{"compound": "BCl3 adsorbed on Ge(100)-(2×1), with one SH and one H on each dimer, and every SH on the same side of the row", "system": "coverage 0.78 per nm², intact", "method": "r²SCAN+rVV10", "deformation energy of the surface [eV]": 0.28, "deformation energy of the adsorbate [eV]": 1.14, "interaction energy of the deformed adsorbate and surface [eV]": -2.04, "nonlocal dispersion term of the adsorption energy [eV]": -0.40, "zero-point energy change on adsorption [eV]": 0.01, "highest harmonic wavenumber of the adsorbate [cm-1]": 771}
{"compound": "MeOH adsorbed on bare Si(111), with adatoms and rest atoms (2×2)", "system": "molecular adsorbate, areal density 0.65 nm⁻²", "method": "r²SCAN+rVV10", "deformation energy of the surface [eV]": 0.06, "deformation energy of the adsorbate [eV]": 0.05, "interaction energy of the deformed adsorbate and surface [eV]": -0.69, "nonlocal dispersion term of the adsorption energy [eV]": -0.13, "zero-point energy change on adsorption [eV]": 0.05, "highest harmonic wavenumber of the adsorbate [cm-1]": 3706}
{"compound": "Hf(NEtMe)4 adsorbed on bare hexagonal La2O3(0001)", "system": "molecular adsorbate, areal density 0.83 nm⁻²", "method": "r²SCAN+rVV10", "deformation energy of the surface [eV]": 0.44, "deformation energy of the adsorbate [eV]": 1.44, "interaction energy of the deformed adsorbate and surface [eV]": -4.51, "nonlocal dispersion term of the adsorption energy [eV]": -1.23}
{"compound": "N2H4 adsorbed on GaN(0001), with NH2 on three in four of the top Ga atoms and NH3 on the rest", "system": "coverage 0.95 per nm², intact", "method": "r²SCAN+rVV10", "remark": "the slab has an unscreened polarization field", "deformation energy of the surface [eV]": 0.04, "deformation energy of the adsorbate [eV]": 0.00, "interaction energy of the deformed adsorbate and surface [eV]": -0.46, "nonlocal dispersion term of the adsorption energy [eV]": -0.14, "zero-point energy change on adsorption [eV]": 0.04, "highest harmonic wavenumber of the adsorbate [cm-1]": 3536}
{"compound": "SiMe3Cl adsorbed on fluorinated wurtzite ZnO(0001), with 5.6 bridging F per nm²", "system": "coverage 0.92 per nm², intact", "method": "r²SCAN+rVV10", "remark": "the slab has an unscreened polarization field; at best metastable, as a reacted form is lower in r2SCAN+rVV10; a bond of the surface opens", "deformation energy of the surface [eV]": 0.17, "deformation energy of the adsorbate [eV]": 0.08, "interaction energy of the deformed adsorbate and surface [eV]": -1.27, "nonlocal dispersion term of the adsorption energy [eV]": -0.38}
{"compound": "Ta(NtBu)(NEt2)3 adsorbed on 4H-SiC(0001), with one H on each top Si atom", "system": "coverage 0.64 per nm², intact", "method": "r²SCAN+rVV10", "deformation energy of the surface [eV]": 0.00, "deformation energy of the adsorbate [eV]": 0.02, "interaction energy of the deformed adsorbate and surface [eV]": -0.77, "nonlocal dispersion term of the adsorption energy [eV]": -0.72}